Computed values

Formula & Functional & Remark & Result \\
\hline
single silver adatom on one pseudomorphic layer of Ag on W(110) & r2SCAN+rVV10 & the clean slab's structure differs between functionals; the added element's arrangement is assumed & distance to the nearest Ag atom (at its lowest site) 2.68 Å; height above the clean surface's outermost atom (at its lowest site) 2.03 Å; Bader charge (at its lowest site) -0.01 e; magnitude of its Hirshfeld spin moment (at its lowest site) 0.00 μB \\
lone Cl ad-atom on Ag(111) & r2SCAN+rVV10 & - & distance to the nearest Ag atom (at the easiest hop's saddle) 2.56 Å; height above the clean surface's outermost atom (at the easiest hop's saddle) 2.07 Å; Bader charge (at the easiest hop's saddle) -0.57 e; magnitude of its Hirshfeld spin moment (at the easiest hop's saddle) 0.00 μB \\
isolated Pt adatom on 1 ML pseudomorphic Ag/Pt(111) & PBEsol & the added element's arrangement is assumed & distance to the nearest Ag atom (at the easiest hop's saddle) 2.56 Å; height above the clean surface's outermost atom (at the easiest hop's saddle) 1.98 Å; Bader charge (at the easiest hop's saddle) -0.32 e; magnitude of its Hirshfeld spin moment (at the easiest hop's saddle) 0.00 μB \\
isolated Ru adatom on 1 ML pseudomorphic Ag/Ru(0001) & r2SCAN+rVV10 & the added element's arrangement is assumed & distance to the nearest Ag atom (at the easiest hop's saddle) 2.65 Å; height above the clean surface's outermost atom (at the easiest hop's saddle) 2.13 Å; Bader charge (at the easiest hop's saddle) 0.19 e; magnitude of its Hirshfeld spin moment (at the easiest hop's saddle) 2.87 μB \\
isolated Mo adatom on 1 ML pseudomorphic Ag/Mo(110) & r2SCAN+rVV10 & the clean slab's structure differs between functionals; the added element's arrangement is assumed & distance to the nearest Ag atom (at its lowest site) 2.79 Å; height above the clean surface's outermost atom (at its lowest site) 2.15 Å; Bader charge (at its lowest site) 0.39 e; magnitude of its Hirshfeld spin moment (at its lowest site) 4.47 μB \\